Simulation summary

1. Al<sub>3</sub>Sc(111)/Nb-terminated NbB<sub>2</sub>(0001) (aluminium diboride structure): r2SCAN+rVV10 (remark: this method failed its lab check) reversible work per unit area to separate the interface into two free surfaces 3.98 J m-2, interfacial work of adhesion (bounded above by 2γ of the metal) 3.00 J m-2, wetting angle 0 degrees
2. NiSi<sub>2</sub>(110)/SrBi<sub>2</sub>Ta<sub>2</sub>O<sub>9</sub>(100) Schottky contact: r2SCAN+rVV10 with HSE06 band edges (remark: this method failed a lab check: a barrier's change between two metals on one substrate) n-SBH 0.64 eV, p-SBH 3.10 eV
3. film of YPO<sub>4</sub>(110) on BaSe(100): r2SCAN+rVV10 with HSE06 band edges valence band discontinuity ΔE<sub>v</sub> (positive if higher in YPO<sub>4</sub>) -3.23 eV, conduction band discontinuity ΔE<sub>c</sub> (positive if higher in YPO<sub>4</sub>) 1.97 eV
4. Ta(110) on top of Te(10-10): r2SCAN+rVV10 smallest cross-interface atomic separation 2.67 angstrom, interfacial dipole 0.28 eV
5. P42/mnm CrO2(100) on R-3m Sb2Te3(0001): r2SCAN+rVV10 smallest cross-interface atomic separation 2.94 angstrom, interfacial dipole 1.37 eV
6. Ga in place of Ge or Si at the interface of Ti5Si3(0001) on Si0.5Ge0.5(111), 1.88×10¹⁴ per cm²: r2SCAN meta-GGA (remark: another sort of site lies lower; the contact is strongly strained; an idealized interface; this method failed its lab check) energy at the Ge site in bulk Si<sub>0.5</sub>Ge<sub>0.5</sub> relative to the main interface site 0.82 eV, energy at the Si site in bulk Si<sub>0.5</sub>Ge<sub>0.5</sub> relative to the main interface site 0.77 eV, energy at the Si site in the sixth atomic layer of Si<sub>0.5</sub>Ge<sub>0.5</sub> relative to the main interface site 0.69 eV, energy difference (Ge site in the 3rd atomic plane of Si<sub>0.5</sub>Ge<sub>0.5</sub> minus main interface site) 0.33 eV, energy for Si-site substitution in the second Si<sub>0.5</sub>Ge<sub>0.5</sub> atomic layer with respect to the main interfacial site 0.00 eV, energy for Ge-site substitution in the second Si<sub>0.5</sub>Ge<sub>0.5</sub> atomic layer with respect to the main interfacial site 0.13 eV
7. NiSi(001) on top of TiGa<sub>3</sub>(112): r2SCAN+rVV10 work per unit area to separate the interface into two free surfaces 2.71 J m-2, smallest cross-interface atomic separation 2.41 angstrom, contact potential difference Φ(NiSi) − Φ(TiGa<sub>3</sub>) 0.36 eV
8. SrCl<sub>2</sub>(111) on top of hexagonal CdSe(10-10): r2SCAN+rVV10 work per unit area to separate the interface into two free surfaces 0.28 J m-2, smallest cross-interface atomic separation 2.72 angstrom, interfacial dipole -0.40 eV
9. Cu(100) on top of AlInP<sub>2</sub>(001) [zincblende (100)]: r2SCAN+rVV10 (remark: this method failed a lab check: work of separation) work per unit area to separate the interface into two free surfaces 1.63 J m-2
10. NiAl(110)/ZrSiO<sub>4</sub>(100) (zircon structure): r2SCAN+rVV10 with HSE06 band edges n-SBH 1.80 eV
11. SrRuO<sub>3</sub>(100) on top of Cu<sub>3</sub>TaSe<sub>4</sub>(110): r2SCAN+rVV10 smallest cross-interface atomic separation 1.90 angstrom, interfacial dipole -1.70 eV
12. P-4m2 Si3Ge(112) [diamond structure (110)] on I-42d ZnSnP2(110), fit 3: r2SCAN+rVV10 with HSE06 band edges (remark: not checked against measurements) valence band discontinuity ΔE<sub>v</sub> (positive if higher in Si<sub>3</sub>Ge) 0.33 eV, conduction band discontinuity ΔE<sub>c</sub> (positive if higher in Si<sub>3</sub>Ge) -0.56 eV